{"formula": "Sc5PtNi4", "sg": "P4/mmm", "case": "(101) surface, 9.3 Å film", "xc": "vdW-DF3-opt2", "remark": "doubtful: it includes the strain energy of another functional's geometry", "surface energy [J/m2]": 2.00}
{"formula": "orthorhombic ScAgGa(100) surface", "sg": "Immm", "case": "8.9 Å slab", "xc": "HSE", "remark": "doubtful: it includes the strain energy of another functional's geometry", "surface energy [J/m2]": 1.41}
{"formula": "hexagonal MgHfPd2", "sg": "P6_3/mmc", "case": "neutral Hf on the Mg site, 32-atom supercell, elemental reference states", "xc": "optB86b-vdW", "remark": "doubtful: it includes the strain energy of another functional's geometry", "formation energy [eV]": 0.36}
{"formula": "ScSe", "sg": "P63/mmc", "case": "neutral Se vacancy (site 1 of 2), 32-atom cell, Sc-rich", "xc": "optB88-vdW", "remark": "doubtful: it includes the strain energy of another functional's geometry", "formation energy [eV]": 0.73}
{"formula": "rhombohedral Sc4RhNi2(0001) surface", "sg": "R-3m", "case": "7.2 Å slab", "xc": "r²SCAN", "work function [eV]": 2.65}
{"formula": "monoclinic In2AlAs2Sb", "sg": "Cm", "xc": "PET-OMAD-S (machine-learned potential)", "remark": "without LO-TO splitting", "highest zone-center phonon [cm-1]": 333}
{"formula": "orthorhombic Ga2PAs", "sg": "Pmc2_1", "xc": "HSE", "calculated band gap [eV]": 1.78, "lab value": "GaP0.5As0.5 (alloy, F-43m): band gap = 2.05 eV"}
{"formula": "cubic PtAg7", "sg": "Fm-3m", "case": "neutral Pt monovacancy, 32 atoms per supercell", "xc": "HSE12s", "density of states within about 0.4 eV of the Fermi level [states/eV per atom]": 0.229}
{"formula": "hexagonal Zr5BSn3", "sg": "P6_3/mcm", "case": "In replacing Sn, 1 in every 12 substituted", "xc": "HSE", "remark": "doubtful: it includes the strain energy of another functional's geometry", "substitution energy [eV]": 0.82}
{"formula": "D019 MoCo3", "sg": "P63/mmc", "case": "Ti substituting for Mo, 1 in 6", "xc": "r²SCAN", "remark": "doubtful", "net spin moment of the cell [μB]": 8.048}
{"formula": "tetragonal In2Ga3Sb5", "sg": "I-4m2", "case": "neutral Ga monovacancy (site 2 of 2), 30-atom supercell, elemental reference states", "xc": "r²SCAN+D3(BJ)-ATM+SOC", "remark": "doubtful: it includes the strain energy of another functional's geometry", "formation energy [eV]": 2.67}
{"formula": "Ge6Si5C3", "sg": "Cm", "case": "neutral Ge interstitial, 28-atom cell", "xc": "GGA-PBEsol", "density of states within about 0.4 eV of the Fermi level [states/eV per atom]": 0.146}